Formula	Symmetry	System	Method	Remark	Result	expt.
Ni4N	P-43m	on the lattice of Mn4N	DFT (PBEsol)	-	density of states within about 0.2 eV of the Fermi level 0.884 states/eV per atom	-
W2Mo3	R-3m	-	AM05	-	density of states within about 0.2 eV of the Fermi level 0.777 states/eV per atom	-
hexagonal B2C2Cd3Ge3	No. 187	-	DFT (PBEsol)	-	density of states within about 0.2 eV of the Fermi level 0.326 states/eV per atom	-
cubic BaNb2O6Sr	No. 225	+1.5% biaxial strain parallel to (001)	DFT (PBE)	-	density of states within about 0.2 eV of the Fermi level 0.246 states/eV per atom	-
rhombohedral CSi7	No. 146	-	GFN1-xTB (tight binding)	-	density of states within about 0.2 eV of the Fermi level 0.140 states/eV per atom	-
monoclinic BaLaSi4	No. 10	-	DFT (LDA)	-	density of states within about 0.2 eV of the Fermi level 0.499 states/eV per atom	-
trigonal CPbSiSn	No. 156	keeping the GeSiCSn lattice	DFT (PBE)	-	density of states within about 0.2 eV of the Fermi level 0.318 states/eV per atom; mean Fermi velocity 4.186 10⁵ m/s	-
tetragonal CMoNNb	No. 123	-	rev-vdW-DF2	-	density of states within about 0.2 eV of the Fermi level 0.650 states/eV per atom; mean Fermi velocity 5.140 10⁵ m/s	-
D022 Al3Ti	-	-	DFT (LDA)	-	density of states within about 0.2 eV of the Fermi level 0.426 states/eV per atom; mean Fermi velocity 4.642 10⁵ m/s	-
trigonal AlAsIn2Sb2	No. 156	-0.8% biaxial strain parallel to (0001)	DFT (PBEsol)	doubtful	density of states within about 0.2 eV of the Fermi level 0.046 states/eV per atom	-
AgIn	P4/mmm	+1% biaxial strain in the (100) plane, other dimensions held	DFT (PBE)	-	density of states within about 0.2 eV of the Fermi level 0.334 states/eV per atom; mean Fermi velocity 11.87 10⁵ m/s; energy relative to the unstrained cell 1.865 meV/atom; mean in-plane stress, positive in tension 1.281 GPa	-
beta-AlCo	-	under an applied pressure of 6 GPa	DFT (r2SCAN)	-	density of states within about 0.2 eV of the Fermi level 0.326 states/eV per atom; mean Fermi velocity 3.094 10⁵ m/s; melting point 2632 K	AlCo (Pm-3m) at ambient pressure: melting point = 1628 °C
bcc Ta	-	-	PBE+SOC	-	density of states within about 0.2 eV of the Fermi level 1.406 states/eV per atom; mean Fermi velocity 5.710 10⁵ m/s	-
tetragonal As2BaFe2	-	+3% [110] uniaxial strain, lateral dimensions fixed	DFT (PBE)	doubtful	density of states within about 0.2 eV of the Fermi level 0.625 states/eV per atom; energy relative to the unstrained cell 8.230 meV/atom; uniaxial stress, positive in tension 4.347 GPa	-
cubic SiTi	No. 225	-	DFT (r2SCAN)	-	density of states within about 0.2 eV of the Fermi level 0.241 states/eV per atom; mean Fermi velocity 3.708 10⁵ m/s	-
trigonal Au2Li	No. 164	-	DFT (PBEsol)	-	density of states within about 0.2 eV of the Fermi level 0.253 states/eV per atom; mean Fermi velocity 11.93 10⁵ m/s	-
VNbO4	Cmmm	-0.5% biaxial strain in the (100) plane	DFT (PBEsol)	-	density of states within about 0.2 eV of the Fermi level 0.545 states/eV per atom; spin polarisation near the Fermi level 83.59 %; largest spin moment on one atom 1.771 μB	-
IrCoNi2Si4	Pm	+1.2% biaxial strain in the (001) plane	DFT (PBEsol)	-	density of states within about 0.2 eV of the Fermi level 0.354 states/eV per atom; energy relative to the unstrained cell 3.301 meV/atom; mean in-plane stress, positive in tension 3.696 GPa	-
CdGeAs4N2	P-6m2	-	r2SCAN+rVV10	-	density of states within about 0.2 eV of the Fermi level 0.402 states/eV per atom	-
cubic Mn2Zr	No. 227	keeping the ZrV2 lattice	PW91	-	density of states within about 0.2 eV of the Fermi level 1.136 states/eV per atom; spin polarisation near the Fermi level 50.83 %; largest spin moment on one atom 1.393 μB	-
rhombohedral Co3NiSi4	No. 146	-	WC	-	density of states within about 0.2 eV of the Fermi level 0.395 states/eV per atom	-
tetragonal IrMn	No. 123	under uniaxial strain of -1.5% in the [110] direction	DFT (LDA)	-	density of states within about 0.2 eV of the Fermi level 1.180 states/eV per atom; mean Fermi velocity 4.399 10⁵ m/s; spin polarisation near the Fermi level -2.18 %; energy relative to the unstrained cell 3.549 meV/atom; uniaxial stress, positive in tension -6.203 GPa	-
trigonal Al3Cu2	No. 164	-0.8% biaxial strain parallel to (0001)	DFT (LDA)	-	density of states within about 0.2 eV of the Fermi level 0.240 states/eV per atom; energy relative to the unstrained cell 1.550 meV/atom; mean in-plane stress, positive in tension -2.335 GPa	-
tetragonal Ir2Pd	No. 139	under uniaxial strain of -2% in the [001] direction	DFT (PBE)	-	density of states within about 0.2 eV of the Fermi level 1.288 states/eV per atom; energy relative to the unstrained cell 4.375 meV/atom; uniaxial stress, positive in tension -5.102 GPa	-
tetragonal AuCoZn2	No. 123	-	r2SCAN+rVV10	-	density of states within about 0.2 eV of the Fermi level 0.436 states/eV per atom; mean Fermi velocity 5.727 10⁵ m/s; spin polarisation near the Fermi level -34.02 %; largest spin moment on one atom 1.289 μB	-
TiPtSe4	P-3m1	-2% biaxial strain in the (0001) plane	GFN1-xTB (tight binding)	doubtful: it relaxed to a cell whose proportions differ from the given one's by over 8%	density of states within about 0.2 eV of the Fermi level 0.813 states/eV per atom; energy relative to the unstrained cell 4.916 meV/atom; mean in-plane stress, positive in tension -2.181 GPa	-
tetragonal ordered Sn0.25Ge0.75	No. 115	+2% biaxial strain parallel to (110)	DFT (PBE)	-	density of states within about 0.2 eV of the Fermi level 0.077 states/eV per atom; energy relative to the unstrained cell 6.206 meV/atom; mean in-plane stress, positive in tension 1.663 GPa	-
orthorhombic GeSiSn	No. 44	-	DFT (PBE)	-	density of states within about 0.2 eV of the Fermi level 0.076 states/eV per atom	-
trigonal AsCrPV	No. 156	under an applied pressure of 1.5 GPa	DFT (r2SCAN)	-	density of states within about 0.2 eV of the Fermi level 0.521 states/eV per atom; mean Fermi velocity 2.808 10⁵ m/s	-
orthorhombic AuNiSn8	No. 21	-2% biaxial strain parallel to (001)	DFT (LDA)	doubtful	density of states within about 0.2 eV of the Fermi level 0.370 states/eV per atom; energy relative to the unstrained cell 9.395 meV/atom	-
hexagonal SbSe4V	No. 187	-2% biaxial strain parallel to (0001)	DFT (LDA)	-	density of states within about 0.2 eV of the Fermi level 0.493 states/eV per atom; spin polarisation near the Fermi level -24.85 %; largest spin moment on one atom 1.042 μB	-
Ti3CN2	P-3m1	on the lattice of Hf3CN2	DFT (PBE)	-	density of states within about 0.2 eV of the Fermi level 0.522 states/eV per atom; Drude plasma energy (mean over directions) 4.884 eV; Drude plasma energy (in the basal plane) 5.024 eV; Drude plasma energy (along c) 4.593 eV; resistivity times mean free path, ρλ (mean over directions) 9.939 10⁻¹⁶ Ω m²; resistivity times mean free path, ρλ (in the basal plane) 9.558 10⁻¹⁶ Ω m²	-